DFT results

## Mg2CdZn2S5 in I-4m2
r2SCAN results
static dielectric constant κ: 8

## InBi2S4Cl in C2/m
r2SCAN and r2SCAN+rVV10 results
static dielectric constant κ: 39

## ZnCa4O5 in I4
r2SCAN results
static dielectric constant κ: 22

## GeSb2Te4 in Pbam
r2SCAN and r2SCAN+rVV10 results
static dielectric constant κ: 26

## RhPS in Pca21
r2SCAN results
static dielectric constant κ: 18

## Ti3Pb2O8 in C2/m
r2SCAN and r2SCAN+rVV10 results
static dielectric constant κ: 52

## NbTaMgO6 in P21212
r2SCAN results
static dielectric constant κ: 20

## HgNd2O4 in C2/m
r2SCAN results
static dielectric constant κ: 12

## CrIn2ScO6 in R3
r2SCAN+U and HSE06 results
static dielectric constant κ: 14

## VCl3 (vanadium(III) chloride) in P-1
r2SCAN+U+rVV10 and HSE06 results
static dielectric constant κ: 6

## Cs2SnF6 (cesium hexafluorostannate) in P-3m1
r2SCAN results
static dielectric constant κ: 6

## NiAg2BaF6 in P21/c
r2SCAN+U and HSE06 results
static dielectric constant κ: 13

## ZnMgSrF6 in P-31c
r2SCAN results
static dielectric constant κ: 7

## SnCsSe3 in P-1
r2SCAN and r2SCAN+rVV10 results
static dielectric constant κ: 10

## VZrF6 in Fm-3m
r2SCAN+U and HSE06 results
static dielectric constant κ: 5

## SrMo2O16P4 in P21/c
r2SCAN+U and HSE06 results
static dielectric constant κ: 9

## Au7P10I in P-31m
r2SCAN results
static dielectric constant κ: 17

## IrScLaO6 in P-31c
r2SCAN and HSE06 results
static dielectric constant κ: 25

## BaZnSe2O6 in P21/c
r2SCAN results
static dielectric constant κ: 9

## AlLiSi4O10 in P2/c
r2SCAN results
static dielectric constant κ: 4

## FeAlO5P in P21/c
r2SCAN+U and HSE06 results
static dielectric constant κ: 6

## MnOF in C2/m
r2SCAN+U and HSE06 results
static dielectric constant κ: 10

## strontiofluorite (strontium fluoride)
r2SCAN results
static dielectric constant κ: 7
experimental value: static permittivity 6.5 (300 K, at 500 Hz-100 GHz)

## SnMn4H2Si4B2O18 in P-1
r2SCAN+U and HSE06 results
static dielectric constant κ: 8